Crystal	Symmetry	Functional	Result
monoclinic C₁₀H₁₀ClNO₃	P2₁, no. 4	r2SCAN+rVV10	bulk modulus B0 15 GPa
monoclinic ordered PdSn₀.₂₅Si₀.₇₅	Pm, no. 6	DFT (r2SCAN)	Si 3p electron count per atom (filled states) 2.7; occupied Si 3p band centre relative to EF -4.19 eV
Fe3Ni4Ir	C2/m	DFT (r2SCAN)	44 component of the elastic stiffness tensor in Voigt notation 138 GPa; 55 component of the elastic stiffness tensor in Voigt notation 87.4 GPa; 66 component of the elastic stiffness tensor in Voigt notation 132 GPa; 15 component of the elastic stiffness tensor in Voigt notation -19.8 GPa; 25 component of the elastic stiffness tensor in Voigt notation -11.1 GPa; 35 component of the elastic stiffness tensor in Voigt notation 43.6 GPa
tetragonal intermetallic PaPd₆In	P4/mmm, no. 123	DFT (r2SCAN)	formation energy from the elements -0.7 eV/atom
tetragonal MnScWO₆ (manganese scandium tungsten oxide)	P4₂nm, no. 102	r2SCAN+U	W–O nearest-neighbor distance 1.84 Å; Mn–O nearest-neighbor distance 1.94 Å; Sc–O nearest-neighbor distance 2.06 Å
tetragonal intermetallic V₃CoNi₄	I4/mmm, no. 139	DFT (r2SCAN)	formation energy from the elements -0.2 eV/atom
cubic SrRh₄As₁₂ (strontium rhodium arsenide)	Im3̄, no. 204	DFT (r2SCAN)	imaginary part of the interband dielectric function at 3 eV 25; imaginary part of the interband dielectric function at 5 eV 12
orthorhombic intermetallic La₂Cu₅Zn	Cmcm, no. 63	DFT (r2SCAN)	zz component of the Zn electric-field-gradient tensor in its principal axis system 5.41 ×10²¹ V/m²; (Vxx − Vyy)/Vzz at the Zn site 0.27; abs(CQ) for Zn 16.0 MHz; Zn NQR frequency ν_NQR (highest line) 4.72 MHz